A two-dimensional (2D) nanosheet of NiGaS₂BrCl was studied in PBEsol, where its net moment equals 0.0 μB/atom.
Within HSE06@PBE, the (100) facet of Cd₂SSe in #31 (4.2 Å thick film) is found to have a theoretical smallest direct gap of 2.842 eV.
The (101̄1) facet of hcp rhenium in #194 (10.5 Å thick film) was studied in EAM (force field), where its surface energy equals 2.5 J/m2.
Within PBE, a sheet of WV2MoO10 in P-4 (2 layers) is found to have an electron affinity of 5.7 eV.
Within r2SCAN+SOC, ZrVN₂ in #164 (at a (0001) biaxial strain of -4.5%, indices referred to the ordered structure's axes) is found to have a density of states within about 0.4 eV of the Fermi level of 0.521 states/eV per atom.
Within LDA, a sheet of gamma-InSe in R3m (1 layer) is found to have a mean electron mass of 0.17 m_e.
Within PBE0@PBE, the (001) surface of Ge6Si in C2/m (9.2 Å film, hydrogen-capped) is found to have a theoretical smallest direct gap of 2.361 eV.
Within PBEsol, a Pt-on-Ru substitution (Pt(Ru)) in marcasite-type ruthenium diantimonide in #58 (1 of 8 replaced) is found to have a substitution energy of -0.4 eV.
Within r²SCAN, the (11-20) surface of In2Ga2AlAs5 in R3m (6.3 Å film) is found to have an electron affinity of 4.6 eV.
The (11-20) surface of GaAlN2 in P3m1 (6.3 Å film) was studied in HSE06@PBE, where its ionization energy equals 6.7 eV.
Within PBE+D3(BJ), the neutral Li interstitial (Liᵢ) in dibismuth tritelluride (Bi₂Te₃) in #166 (35-atom supercell at +1% equibiaxial strain parallel to (0001), Bi-rich growth conditions) (remark: doubtful) is found to have a defect formation energy of -0.9 eV.
Within PET-OMat-S (machine-learned potential), Ga₄Sb₃As in #215 is found to have a shear modulus (Hill average) of 29.89 GPa, a Young's modulus (Hill average) of 74.05 GPa, an energy of mixing from GaSb and GaAs in the F-43m structure of 17.33 meV/atom, a Poisson's ratio (Hill average) of 0.239, a Vickers hardness (empirical estimate) of 4.514 GPa and a longitudinal speed of sound in a polycrystal of 4.071 km/s.
The (112̄0) facet of Al₂GaP₂As in #156 (7.8 Å thick film) was studied in optB88-vdW, where its ionization energy equals 5.7 eV.
Within PBEsol, the (112̄0) facet of Ag₂CuAl in #156 (8.5 Å thick film) (remark: doubtful) is found to have a density of states within about 0.2 eV of the Fermi level of 0.253 states/eV per atom.
As measured, Sb2Se3 (Pnma) has an electron affinity of 4.15 eV. Within PBEsol+D3, a two-dimensional (2D) nanosheet of diantimony triselenide (Sb₂Se₃) in #62 (4 layers thick) is found to have an electron affinity of 4.1 eV.
Sb substituting for S (next to 3 Mg and 1 Zn) in Mg2CdZnS4 in Pm (1 in 16) was studied in PW91 (remark: doubtful), where its net spin moment of the cell equals 0.333 μB and its largest spin moment on one atom equals 0.185 μB.
A neutral Te vacancy (site 1 of 3) in a sheet of Bi4SeTe5 (20-atom cell) was studied in PBEsol, where its height between the outermost atoms equals 7.425 Å, its mean outward shift of the defect site's first shell of neighbours equals -0.090 Å and its largest shift of a host atom equals 0.349 Å.
WMoS₂Se₂ in #8 was studied in r²SCAN (remark: doubtful), where its mean electron mass equals 0.59 m_e.
In experiments on bulk CuInSe2 (I-42d), the band gap is 1.04 eV (298 K). The (110) surface of chalcopyrite CuInSe2 in I-42d (4.2 Å film) was studied in PBEsol, where its theoretical smallest direct gap equals 1.225 eV.
HfSnSi₂O₈ in #71 was studied in LDA (remark: doubtful: it includes the strain energy of another functional's geometry), where its energy of formation equals -2.8 eV/atom.
Cs₃Ba in #225 was studied in PBE, where its density of states within about 0.4 eV of the Fermi level equals 0.995 states/eV per atom, its shear modulus (Hill average) equals 4.70 GPa, its Young's modulus (Hill average) equals 11.91 GPa and its Poisson's ratio (Hill average) equals 0.269.
Within PBE, a P-on-O substitution (P(O)) (next to 2 Zr) in zirconium titanate (ZrTiO₄) in #26 (dopant: P, 6.25%) is found to have a net spin moment of the cell of 1.001 μB and a largest spin moment on one atom of 0.339 μB.
Within r²SCAN, the (100) facet of α-potassium acid fluoride in #140 (10.9 Å thick film) is found to have a surface energy of 0.3 J/m2.
Within PBEsol+D3(BJ), a two-dimensional (2D) nanosheet of Ga₈Se₅TeS₂ (remark: doubtful) is found to have an electron affinity of 3.8 eV.
Within PBE, a Ga-on-Cd substitution (Ga(Cd)) in CdMgS₂ in #156 (1 of 9 replaced) is found to have a lattice constant a of 4.122 Å, a lattice constant c of 6.661 Å, a mean distance from the doped site to its 4 nearest neighbours of 2.457 Å and a change in volume per atom of -0.200 %.
Within WC, a (110) film of Fe (about 10 Å thick, with Ru for the outermost Fe) is found to have a density of states within about 0.2 eV of the Fermi level of 1.221 states/eV per atom, a spin polarisation near the Fermi level of 10.56 % and a largest spin moment on one atom of 2.435 μB.
Within PBE, Sr₃Ir₂O₇ in #68 (remark: doubtful) is found to have a density of states within about 0.4 eV of the Fermi level of 0.519 states/eV per atom.
Ti₂TaNbRu₄ in #123 was studied in PBE, where its lattice constant a equals 4.422 Å and its lattice constant c equals 6.266 Å.
Within PBEsol, a Pt-on-Ni substitution (Pt(Ni)) in Co₂NiAl in #139 (1 of 8 replaced) is found to have a lattice constant a of 3.542 Å, a lattice constant c of 7.080 Å, a mean distance from the doped site to its 12 nearest neighbours of 2.554 Å and a change in volume per atom of 1.633 %.
Within r²SCAN, a neutral Li self-interstitial (Liᵢ) in NaLiGa₈ in #12 (30-atom simulation cell) is found to have a largest shift of a host atom of 1.282 Å.
The (010) facet of InAl₂P₃ in #44 (17.8 Å thick film) was studied in PBEsol, where its ionization energy equals 5.5 eV.
Within r²SCAN, the (110) facet of rock-salt lanthanum monotelluride (6.8 Å thick film) (remark: doubtful) is found to have a density of states within about 0.2 eV of the Fermi level of 0.594 states/eV per atom.